The etch step (*O)3Si(OH) + HF(g) + H2O(g) → (*O)3SiF + H2O(g) + H2O(g) (HF replacing OH, with H2O as the proton's relay) on amorphous SiO2 with 4.1 OH per nm² (at a site where one Si atom starts bonded to O at 1.60, O at 1.63, O at 1.64, O at 1.64 Å, 1.45 nm² cell) was studied in r²SCAN+rVV10 (remark: one patch of a glass that a learned potential made; one site of one small amorphous model; the surface is metastable, as it has a lower form), where its atomic charge of the reacting Si atom at the transition state from Bader analysis equals 3.36 e and its atomic charge of the reacting F atom at the transition state from Bader analysis equals -0.84 e.